rev-vdW-DF2 predicts that r-BN has a harmonic average of the effective mass of holes over crystal directions of 0.925 mₑ.
LDA (VWN) gives HfPtS4 in P2/m (remark: doubtful: the cell's symmetry or starting geometry may have kept it from a lower structure) a harmonic average of the effective mass of holes over crystal directions of 0.556 mₑ.
DFT (LDA) gives In₂Al₃P₂As₃ in R3m a harmonic average of the effective mass of holes over crystal directions of 0.216 mₑ.
DFT-PBE gives Tl₂Ga₂Se₂TeS in Fmm2 (remark: doubtful: the gap is so narrow that the bands may be inverted) a harmonic average of the effective mass of holes over crystal directions of 0.409 mₑ.
DFT-PBE predicts that BaSr₄O₅ in Immm (remark: doubtful) has a harmonic average of the effective mass of holes over crystal directions of 0.874 mₑ.
PBE+D3 gives SrCa₃O₄ in C2/m a harmonic average of the effective mass of holes over crystal directions of 0.841 mₑ.
DFT-PBEsol gives MgHf2O5 in Cmcm (remark: doubtful) a harmonic average of the effective mass of holes over crystal directions of 1.005 mₑ.
DFT (LDA) gives a sheet of SnPtS4 in P2/m (3 layers) a harmonic average of the effective mass of holes over crystal directions of 0.815 mₑ.
DFT-PBEsol gives Li₄SeS₃ in P3m1 a harmonic average of the effective mass of holes over crystal directions of 0.768 mₑ, a highest Γ-point phonon frequency of the simulation cell of 440.1 cm⁻¹ and an alloy formation enthalpy from the P63/mmc parent compounds LiS and LiSe of 8.989 meV per atom.
DFT-PBE predicts that GaBP2 in P3m1 has a harmonic average of the effective mass of holes over crystal directions of 0.325 mₑ.
DFT-PBE predicts that SnGe2SeTe2 in P3m1 (remark: doubtful) has a harmonic average of the effective mass of holes over crystal directions of 0.199 mₑ.
DFT-PBE gives Li₂NbBiO₆ in R3̄ a harmonic average of the effective mass of holes over crystal directions of 2.130 mₑ.
DFT-PBEsol gives Li₂SiGeTa₂O₁₀ in C2 (remark: doubtful) a harmonic average of the effective mass of holes over crystal directions of 3.140 mₑ.
DFT-r2SCAN predicts that SnGeSi₄ in Imm2 has a harmonic average of the effective mass of holes over crystal directions of 0.158 mₑ.
DFT (LDA) predicts that Ga4TeSeS2 in Pm (remark: doubtful: it relaxed to a cell whose proportions differ from the given one's by over 8%) has a harmonic average of the effective mass of holes over crystal directions of 0.531 mₑ, an isotropic shear modulus μ (Hill approximation) of 10.62 GPa, a Hill-averaged Young's modulus of 28.25 GPa, a highest Γ-point phonon frequency of the simulation cell of 371.9 cm⁻¹, a ν (Hill average) of 0.330 and a speed of sound (longitudinal, polycrystalline) of 3.005 km s⁻¹.
DFT-r2SCAN gives Hf2PtNiSn2 in R3m a harmonic average of the effective mass of holes over crystal directions of 0.492 mₑ.
DFT-PBEsol gives K₉Te₃HF₂ in P3̄m1 a harmonic average of the effective mass of holes over crystal directions of 0.820 mₑ and an alloy formation enthalpy from the Pm3̄m parent compounds K₃TeF and K₃TeH of -0.054 meV per atom.
RPBE predicts that CsRbZn₂Br₆ in P6̄m2 (remark: doubtful) has a harmonic average of the effective mass of holes over crystal directions of 1.661 mₑ.
LDA+U gives Cr₂F₃Cl₃ in R3 (remark: doubtful) a harmonic average of the effective mass of holes over crystal directions of 2.370 mₑ.
DFT-PBEsol gives B₂TaNbO₈ in I4̄m2 a harmonic average of the effective mass of holes over crystal directions of 1.811 mₑ and an alloy formation enthalpy from the I41/amd parent compounds BNbO₄ and BTaO₄ of 0.062 meV per atom.
PBE+D3(BJ) gives InAl₃As₄ in Cc a harmonic average of the effective mass of holes over crystal directions of 0.206 mₑ.
GLLB-SC predicts that W₃MoS₅TeSe₂ in Pm has a harmonic average of the effective mass of holes over crystal directions of 0.956 mₑ.
DFT-PBEsol predicts that Cs6KRbBr4I4 in C2/m has a harmonic average of the effective mass of holes over crystal directions of 1.879 mₑ and an alloy formation enthalpy from the R3̄m parent compounds Cs₃RbBr₂I₂ and Cs₃KBr₂I₂ of 0.346 meV per atom.
DFT-PBEsol gives Sn₃Si₅GeC₉ in P31m a harmonic average of the effective mass of holes over crystal directions of 0.471 mₑ, an isotropic shear modulus μ (Hill approximation) of 130.8 GPa, a Hill-averaged Young's modulus of 316.4 GPa and an alloy formation enthalpy from the P3m1 parent compounds SnSi₂C₃ and SnGe₂C₃ of -0.561 meV per atom.
DFT-PBEsol gives zinc-blende AlP a harmonic average of the effective mass of holes over crystal directions of 0.340 mₑ, an isotropic shear modulus μ (Hill approximation) of 45.83 GPa, a Hill-averaged Young's modulus of 117.0 GPa, a single-crystal elastic constant C11 of 128.2 GPa, a single-crystal elastic constant C12 of 66.44 GPa and a single-crystal elastic constant C44 of 59.72 GPa.
WC gives SnGeSi2O8 in P-1 a harmonic average of the effective mass of holes over crystal directions of 1.317 mₑ.
PBE+D3(BJ) gives SnSSe in Cm a harmonic average of the effective mass of holes over crystal directions of 0.424 mₑ.
rev-vdW-DF2 gives PbHg₂Zn₃Se₆ in Cm (remark: doubtful) a harmonic average of the effective mass of holes over crystal directions of 0.584 mₑ.
PW91 gives WMoSeTe₃ in C2/m a harmonic average of the effective mass of holes over crystal directions of 1.831 mₑ.
DFT-PBE predicts that Zn₄Te₂SeS in P4̄2m has a harmonic average of the effective mass of holes over crystal directions of 0.199 mₑ, an isotropic shear modulus μ (Hill approximation) of 25.94 GPa, a Hill-averaged Young's modulus of 66.74 GPa, a highest Γ-point phonon frequency of the simulation cell of 253.4 cm⁻¹, an alloy formation enthalpy from the P4̄3m parent compounds Zn₄Se₃S and Zn₄Te₃S of 13.45 meV per atom and a ν (Hill average) of 0.286.
DFT-PBEsol gives In₂Al₂GaAs₅ in C2 a harmonic average of the effective mass of holes over crystal directions of 0.113 mₑ and an alloy formation enthalpy from the C2 parent compounds In₂Ga₃As₅ and In₂Al₃As₅ of 1.095 meV per atom.
DFT (LDA) gives HfZrGe₂O₈ in I4̄ (remark: doubtful) a harmonic average of the effective mass of holes over crystal directions of 1.450 mₑ.